Calculated properties

We ran r2SCAN on tin diffusing by the vacancy mechanism in cubic hafnium mononitride in Fm$\bar{3}$m (replacing nitrogen, with a nitrogen-site vacancy as its partner) and found that its Bader charge on Sn at the saddle point is -1.55 e, its transition-state tin magnetic moment is 0 Bohr magnetons, its defect relaxation volume in the saddle-point configuration is 30.7 Å3, its shortest Sn-Hf interatomic distance at the saddle point is 2.49 angstrom and its shortest Sn-N interatomic distance at the saddle point is 3.00 angstrom.

We ran r2SCAN on Sn_i in amorphous ZrO$_2$ (q = 0, average of the lowest-energy sites of the cells) (remark: a learned potential made the glass) and found that its QTAIM charge of Sn is 0.61 e and its total spin moment M$_{tot}$ is 0.0 Bohr magnetons.

We ran r2SCAN on one added atom of tin in orthorhombic dinickel silicide in Pnma (on a Si site, having kicked out the Si atom) and found that its q$_{Bader}$(Sn) is 0.59 e, its local magnetic moment on Sn is 0 Bohr magnetons, its relaxation volume is 27.8 Å3, its minimum Sn-Ni distance is 2.43 angstrom and its minimum Sn-Si distance is 2.79 angstrom.

We ran r2SCAN on r2SCAN+rVV10 geometries on a Sn atom (in Cl2Sn; bonded to 2 Cl, and to 2 O of the surface) of the adsorbed product of the step O-H* + O-SnCl3* → (O)2SnCl2* + HCl (earlier: SnCl4 binds at O-H and loses Cl as HCl) on amorphous SiO$_2$ with a surface OH density of 4.1 nm⁻² (surface coverage 0.69 nm⁻²) (remark: one small patch, and a learned potential made the glass; the surface is metastable, as it has a lower form; the product may have lower forms) and found that its ground-state Bader charge of Sn is 2.27 e, its Bader charge of Sn with the core hole (hole charge included) is 2.52 e and its ΔN$_{Bader}$ of the adsorbate (core-hole state minus ground state, overestimates charge transfer) is 0.32.

We ran r2SCAN on r2SCAN+rVV10 geometries on a Sn atom (in a molecule with no bond to the surface; bonded to 4 N) of intact adsorbed Sn(NMe2)4 on β-Si3N4(0001) with 6.0 NH2 and 6.0 NH per nm² (coverage 0.67 per nm²) and found that its ground-state Bader charge of Sn is 2.09 e, its Bader charge of Sn with the core hole (hole charge included) is 2.30 e and its ΔN$_{Bader}$ of the adsorbate (core-hole state minus ground state, overestimates charge transfer) is 0.07.

We ran r2SCAN on Sn on Ir's site in amorphous Ir45Ta55 (mean over sites) (remark: a learned potential made the glass) and found that its QTAIM charge of Sn is 0.10 e, its Sn Bader volume is 17.2 Å3, its Sn magnetic moment is 0 Bohr magnetons and its separation of the tin atom from its closest neighbor is 2.62 angstrom.

We ran r2SCAN on interstitial tin (Sn$_{i}$) diffusion in tetragonal iridium dioxide in P4$_2$/mnm and found that its Bader charge on Sn at the saddle point is 2.23 e, its transition-state tin magnetic moment is 0 Bohr magnetons, its defect relaxation volume in the saddle-point configuration is 18.3 Å3, its shortest Sn-O interatomic distance at the saddle point is 2.04 angstrom and its shortest Sn-Ir interatomic distance at the saddle point is 2.49 angstrom.

When a Sn atom (in C3H10NOSn; bonded to O, C and N, and to 2 O of the surface) of the adsorbed product of the step O-SnMe(NMe2)2* + H2O → O-SnMe(NMe2)(OH)* + HNMe2 (earlier: SnMe(NMe2)3 binds at O-H and loses NMe2 as HNMe2) on amorphous InGaZnO4 with 6.9 OH per nm² (coverage 0.86 per nm²) is calculated with r2SCAN on r2SCAN+rVV10 geometries (remark: one small patch, and a learned potential made the glass; the surface is metastable, as it has a lower form; the product may have lower forms), the ground-state Bader charge of Sn is 2.18 e, the Bader charge of Sn with the core hole (hole charge included) is 2.40 e and the ΔN$_{Bader}$ of the adsorbate (core-hole state minus ground state, overestimates charge transfer) is 0.36.

We ran r2SCAN on tin diffusing by the vacancy mechanism in hexagonal tantalum diboride in P6/mmm (replacing tantalum, with a tantalum-site vacancy as its partner) and found that its Bader charge on Sn at the saddle point is 0.94 e, its transition-state tin magnetic moment is 0 Bohr magnetons, its defect relaxation volume in the saddle-point configuration is 9.8 Å3, its shortest Sn-B interatomic distance at the saddle point is 2.30 angstrom and its shortest Sn-Ta interatomic distance at the saddle point is 2.53 angstrom.

We ran r2SCAN on one added atom of tin in hexagonal molybdenum monocarbide in P$\bar{6}$m2 (on a C site, having kicked out the C atom) and found that its q$_{Bader}$(Sn) is 0.11 e, its local magnetic moment on Sn is 0 Bohr magnetons, its relaxation volume is 23.1 Å3, its minimum Sn-Mo distance is 2.42 angstrom and its minimum Sn-C distance is 2.86 angstrom.